Calculated properties

rev-vdW-DF2 predicts that the dissociation of cyclo[C(CH2CO)CHCHCHCH]* into cyclo[C(CH2)CHCHCHCH]* and CO* on Ir(100) (remark: not checked against measurements) has a reaction energy with each species adsorbed separately of -0.99 eV.
RPBE//rev-vdW-DF2 gives the reaction HBr* + O* → OH* + Br* on Mo/Si-terminated tetragonal MoSi2(110) (remark: not checked against measurements) a reaction energy with each species adsorbed separately of -0.91 eV.